Calculated properties

Calculations on InAl₂Se₃ [C2/m] with PET-OMAD-S+D3(BJ) (machine-learned potential) yield a cell volume per atom of 24 Å³ per atom.

Calculations on Mg₂HfTiP₄ [P-1] with MACE-MPA-0 (machine-learned potential) yield a cell volume per atom of 18 Å³ per atom.